Simulation summary

LAK ΔSCF on r²SCAN geometries predicts that a metal with a share of the trapped electrons at an O vacancy (charge 0) in In-Ga-Zn oxide (amorphous, 3:1:1 metal atomic ratio) (remark: not checked against measurements; a learned potential made the glass; some sites may ionize in a larger cell; some sites aren't minima in HSE06; some sites include a lasting rearrangement of the glass) has a core-level In 3d binding-energy shift (relative to its element's mean in the defect-free film, mean over 39 sites where that is In) of -0.26 eV, a core-level In 3d binding-energy shift (relative to its element's mean in the defect-free film, lowest of 39 sites where that is In) of -0.82 eV, a core-level In 3d binding-energy shift (relative to its element's mean in the defect-free film, highest of 39 sites where that is In) of 0.17 eV, a scatter (1σ) of the core-level In 3d binding-energy shift (over 39 sites where that is In) of 0.25 eV, a core-level In 3d binding-energy shift (relative to its element's mean in the defect-free film, mean over the 6 sites where it's bonded to 3 O) of -0.15 eV and a core-level In 3d binding-energy shift (relative to its element's mean in the defect-free film, mean over the 24 sites where it's bonded to 4 O) of -0.27 eV. LAK ΔSCF on r²SCAN geometries gives an In atom (neighbours O at 2.09, 2.12, 2.16, 2.24, 2.35 and 2.44 Å; nearest metal Zn at 3.07 Å) in non-crystalline In-Zn oxide of metal composition In:Zn = 1:5 (quenched structure 6, no defects) (remark: not checked against measurements; a learned potential made the glass) a core-level In 3d binding-energy shift (relative to its element's mean in the defect-free film) of -0.01 eV. HSE06 ΔSCF on r²SCAN geometries gives an In atom (with a share of the trapped electrons; neighbours O at 2.12, 2.18, 2.28 and 2.30 Å; nearest metal Zn at 2.86 Å; 1.71 Å from the defect) at an O vacancy with one H 2.4 Å away (charge -1; as H on metal; the missing O was bonded to 1 In and 3 Zn; the metals nearest to the vacant site are In at 1.7 Å, Zn at 1.8 Å, Zn at 2.0 Å, Zn at 2.3 Å and In at 3.3 Å) in non-crystalline In-Zn oxide of metal composition In:Zn = 1:3 (remark: not checked against measurements; a learned potential made the glass; it may ionize in a larger cell; metals trap two of the electrons, and in HSE06 such forms are almost never as stable as charge +1; without the cell's charged background, about 0.2 eV higher per unit of positive charge) a core-level In 3d binding-energy shift (relative to its element's mean in the defect-free film) of -0.99 eV. r²SCAN ΔSCF gives an In atom (with a share of the trapped electrons; neighbours O at 2.15, 2.17, 2.23 and 2.23 Å; nearest metal In at 2.78 Å; 4.21 Å from the defect) at interstitial H (charge -1; as a hydroxyl; nearest metals Ga at 2.3 Å, Zn at 2.5 Å, In at 2.6 Å, In at 2.8 Å and Zn at 2.8 Å) in In-Ga-Zn oxide (amorphous, 3:1:2 metal atomic ratio) (remark: not checked against measurements; a learned potential made the glass; it may ionize in a larger cell; metals trap two of the electrons, and in HSE06 such forms are almost never as stable as charge +1; without the cell's charged background, about 0.2 eV higher per unit of positive charge) a core-level In 3d binding-energy shift (relative to its element's mean in the defect-free film) of -0.60 eV. LAK ΔSCF on r²SCAN geometries predicts that an In atom (neighbours O at 2.03, 2.06, 2.12, 2.23 and 2.40 Å; nearest metal In at 3.27 Å; 2.74 Å from the defect) at interstitial H (charge +1; as a hydroxyl; nearest metals In at 2.5 Å, In at 2.6 Å, In at 2.7 Å, In at 2.8 Å and In at 3.2 Å) in non-crystalline In-Zn oxide of metal composition In:Zn = 5:1 (remark: not checked against measurements; a learned potential made the glass; without the cell's charged background, about 0.2 eV higher per unit of positive charge) has a core-level In 3d binding-energy shift (relative to its element's mean in the defect-free film) of 0.39 eV. PBEsol ΔSCF on HSE06 geometries predicts that an In atom (bonded to 6 O at 2.03 to 2.36 Å; bonded to the added O; 0.9 Å into the amorphous In3GaZn2O8 from the interface) at interstitial O (charge -2; 0.7 Å into the amorphous HfO2 from the interface) in a stack of a-HfO2-coated a-In3GaZn2O8 (remark: atoms' shifts narrowly missed their lab check; one small model of the interface; includes a wider rearrangement of the stack) has a core-level In 3d binding-energy shift (relative to the same atom without the defect) of -0.79 eV, an initial-state part of the In 3d shift (relative to the same atom without the defect) of -0.81 eV and a final-state (screening) part of the In 3d shift (relative to the same atom without the defect) of 0.02 eV. LAK ΔSCF on r²SCAN geometries gives a metal with a share of the trapped electrons at interstitial H (charge -1; with two electrons trapped on metals) in amorphous In-Zn oxide (In:Zn = 1:1) (remark: not checked against measurements; a learned potential made the glass; without the cell's charged background, about 0.2 eV higher per unit of positive charge; most sites may ionize in a larger cell; some sites aren't minima in HSE06; most sites include a lasting rearrangement of the glass; most sites are probably less stable than at charge +1) a core-level In 3d binding-energy shift (relative to its element's mean in the defect-free film, mean over 38 sites where that is In) of -0.41 eV, a core-level In 3d binding-energy shift (relative to its element's mean in the defect-free film, lowest of 38 sites where that is In) of -1.06 eV, a core-level In 3d binding-energy shift (relative to its element's mean in the defect-free film, highest of 38 sites where that is In) of 0.04 eV, a core-level In 3d binding-energy shift (relative to its element's mean in the defect-free film, mean over the 12 sites where it's bonded to 3 O) of -0.45 eV, a core-level In 3d binding-energy shift (relative to its element's mean in the defect-free film, mean over the 19 sites where it's bonded to 4 O) of -0.39 eV and a core-level In 3d binding-energy shift (relative to its element's mean in the defect-free film, mean over the 7 sites where it's bonded to 5 O) of -0.38 eV. r²SCAN ΔSCF predicts that an In atom (with a share of the trapped electrons; neighbours O at 2.18, 2.21, 2.24 and 2.31 Å; nearest metal In at 2.81 Å; 2.14 Å from the defect) at an O vacancy holding one H (charge -1; as H on metal; the missing O was bonded to 3 In and 1 Zn; nearest metals In at 1.9 Å, In at 2.1 Å, In at 2.6 Å, Zn at 2.7 Å and In at 2.9 Å) in amorphous In-Zn oxide (In:Zn = 2:1) (remark: not checked against measurements; a learned potential made the glass; it may ionize in a larger cell; metals trap two of the electrons, and in HSE06 such forms are almost never as stable as charge +1; without the cell's charged background, about 0.2 eV higher per unit of positive charge) has a core-level In 3d binding-energy shift (relative to its element's mean in the defect-free film) of -0.28 eV.